Crystal & Case & Functional & Remark & Open-circuit longitudinal sound velocity along the c axis [km s⁻¹] \\
\hline
w-AlN:In with In at 16.7% of cation sites & (0001) film, -1% biaxial strain, one Al40In8N48 SQS & LDA & not checked against measurements & 9.65 \\
wurtzite GaN with Mg on 8.33% of the cation sites and Ti on 8.33% of the cation sites & (0001) film at -2% biaxial strain, one quasi-random Ga40Mg4Ti4N48 cell & r2SCAN & not checked against measurements & 8.17 \\
wurtzite Zn0.67Mg0.33O with Li on 8.33% of the cation sites and compensating vacancies on 4.17% of the O sites & zero external stress, random alloy modelled by one Zn28Mg16Li4O46 SQS & PBEsol & not checked against measurements & 6.47 \\
w-Al0.83Sc0.17N:Gd with Gd at 12.5% of cation sites & zero external stress, random alloy modelled by one Al34Sc8Gd6N48 SQS & r2SCAN+rVV10 & - & 8.09 \\
wurtzite Al0.75Sc0.25N with germanium substituted on 12.5% of cation sites and a compensating cation-vacancy concentration of 4.17% of cation sites & zero external stress, random alloy modelled by one Al28Sc12Ge6N48 SQS & LDA & - & 8.43 \\
w-ZnO:Mg with Mg at 50% of cation sites & (0001) film, +1% biaxial strain, one Zn24Mg24O48 SQS & PBEsol & not checked against measurements & 6.65 \\
wurtzite AlN with In on 8.33% of the cation sites, with the dopants confined to every second basal plane & stress-free, Al44In4N48 cell & HSE06 & - & 10.32 \\
wurtzite Al0.75Sc0.25N with Mg on 4.17% of the cation sites and Zr on 4.17% of the cation sites & stress-free, one quasi-random Al32Sc12Zr2Mg2N48 cell & r2SCAN & - & 8.91 \\
wurtzite AlN co-doped with Zn (4.17% of cation sites) and Ta (2.08% of cation sites) & zero external stress, random alloy modelled by one Al45Zn2TaN48 SQS & r2SCAN+rVV10 & - & 10.41 \\
wurtzite Al0.67Sc0.33N with Mg on 8.33% of the cation sites and O on 8.33% of the anion sites & zero external stress, random alloy modelled by one Al28Sc16Mg4N44O4 SQS & r2SCAN+rVV10 & - & 8.57 \\
wurtzite AlN with Zn on 8.33% of the cation sites and Si on 8.33% of the cation sites & (0001) film at +2% biaxial strain, one quasi-random Al40Zn4Si4N48 cell & r2SCAN & not checked against measurements & 10.22 \\
wurtzite GaN co-doped with Zn (12.5% of cation sites) and W (4.17% of cation sites) & zero external stress, random alloy modelled by one Ga40Zn6W2N48 SQS & r2SCAN & not checked against measurements & 7.43 \\
wurtzite AlN co-doped with Mg (6.25% of cation sites) and Mo (2.08% of cation sites) & zero external stress, random alloy modelled by one Al44Mg3MoN48 SQS & HSE06 & - & 10.47 \\
wurtzite AlN co-doped with Mg (4.17% of cation sites) and V (2.08% of cation sites) & zero external stress, random alloy modelled by one Al45Mg2VN48 SQS & PBEsol & - & 10.49 \\
wurtzite AlN co-doped with Mg (25% of cation sites) and Ta (12.5% of cation sites) & (0001) film, +3% biaxial strain, one Al30Mg12Ta6N48 SQS & PBEsol & not checked against measurements & 6.94 \\
w-Al0.67Sc0.33N:Ga with Ga at 8.33% of cation sites & zero external stress, random alloy modelled by one Al28Sc16Ga4N48 SQS & r2SCAN+rVV10 & - & 8.53 \\
wurtzite GaN co-doped with Ca (8.33% of cation sites) and Sn (8.33% of cation sites) & zero external stress, random alloy modelled by one Ga40Ca4Sn4N48 SQS & r2SCAN & not checked against measurements & 7.43 \\
w-ZnO:Ca with Ca at 8.33% of cation sites & (0001) film, -2% biaxial strain, one Zn44Ca4O48 SQS & r2SCAN & not checked against measurements & 6.64 \\
wurtzite AlN co-doped with Be (4.17% of cation sites) and Ge (4.17% of cation sites) & zero external stress, random alloy modelled by one Al44Be2Ge2N48 SQS & r2SCAN & - & 10.97 \\
wurtzite AlN with Lu on 8.33% of the cation sites & stress-free, one quasi-random Al44Lu4N48 cell & PBEsol & - & 9.09 \\
wurtzite Al0.75Sc0.25N with Zn on 8.33% of the cation sites and Si on 8.33% of the cation sites & stress-free, one quasi-random Al28Sc12Si4Zn4N48 cell & LDA & - & 8.82 \\
w-Al0.67Sc0.33N:B with B at 12.5% of cation sites & zero external stress, random alloy modelled by one Al26Sc16B6N48 SQS & PBEsol & - & 7.69 \\
w-ZnO:Mg with Mg at 16.7% of cation sites & (0001) film, 0% biaxial strain, one Zn40Mg8O48 SQS & r2SCAN+rVV10 & not checked against measurements & 6.67 \\
w-AlN:La with La at 16.7% of cation sites & (0001) film, 0% biaxial strain, one Al40La8N48 SQS & r2SCAN & not checked against measurements & 8.74 \\
w-GaN:Y with Y at 8.33% of cation sites & (0001) film, -1% biaxial strain, one Ga44Y4N48 SQS & LDA & not checked against measurements & 7.63 \\
w-GaN:Sc with Sc at 50% of cation sites & (0001) film, -3% biaxial strain, one Ga24Sc24N48 SQS & r2SCAN & not checked against measurements & 7.29 \\
w-AlN:Lu with Lu at 50% of cation sites & zero external stress, random alloy modelled by one Al24Lu24N48 SQS & r2SCAN+rVV10 & - & 5.60 \\
wurtzite ZnO with Mg on 66.7% of the cation sites & (0001) film at 0% biaxial strain, one quasi-random Mg32Zn16O48 cell & r2SCAN & not checked against measurements & 7.36 \\
w-GaN:Lu with Lu at 41.7% of cation sites & zero external stress, random alloy modelled by one Ga28Lu20N48 SQS & r2SCAN+rVV10 & not checked against measurements & 5.34 \\
wurtzite AlN with Mg on 16.7% of the cation sites and Zr on 16.7% of the cation sites & (0001) film at -3% biaxial strain, one quasi-random Al32Mg8Zr8N48 cell & LDA & not checked against measurements & 9.14 \\
wurtzite GaN co-doped with Zn (16.7% of cation sites) and Ge (16.7% of cation sites) & zero external stress, random alloy modelled by one Ga32Zn8Ge8N48 SQS & PBEsol & not checked against measurements & 7.75 \\
wurtzite AlN co-doped with Mg (16.7% of cation sites) and Ta (8.33% of cation sites) & zero external stress, random alloy modelled by one Al36Mg8Ta4N48 SQS & LDA & - & 8.71 \\